Calculated properties

In3GaAs3Sb (space group Pm), +1.5% uniaxial strain along [001], other dimensions held; HISS+SOC (remark: doubtful: the gap is so narrow that the bands may be crossed or inverted); calculated band gap: 0.13 eV